Simulation summary

At the sX-LDA level, FeNTi (P4/nmm) (↑↑↓↓ spin order) shows a largest on-site spin moment of 3.671 μ_B.
At the HSE06 level, Bi2FeO6Pb (R3) shows a largest on-site spin moment of 2.026 μ_B.